Simulation summary

Formula	System	Functional	Remark	Common logarithm of the preexponential factor A in s⁻¹ (T = 25 °C, zero-point contribution included)	Base-10 logarithm of the unimolecular rate constant in s⁻¹ for reaction of the pre-reactive complex at 400 °C	log10 of the reaction rate per bond in s⁻¹ at 400 °C, in equilibrium with the gas at 1 bar	Common logarithm of the preexponential factor A in s⁻¹ (T = 400 °C, zero-point contribution included)	Base-10 logarithm of the unimolecular rate constant in s⁻¹ for reaction of the pre-reactive complex at 900 °C	log10 of the reaction rate per bond in s⁻¹ at 900 °C, in equilibrium with the gas at 1 bar
amorphous SiOₓ with x = 1.75 (modelled as Si40O70)	reaction Si-O + HBr → Si-Br + H-O of one molecule with one Si-O bond, at one 1.62 Å bond picked as typical, with the attacked Si bonded to 4 O, and the leaving O to 2 Si at an angle of 127° to the bond	transition-state theory on r2SCAN+rVV10	not checked against measurements; the glass is a bond-switching model; rough, as the saddle's unstable mode wasn't resolved; the attacked bond doesn't fully break; no tunnelling or back reaction	10.9	-2.0	-8.2	11.3	3.8	-2.6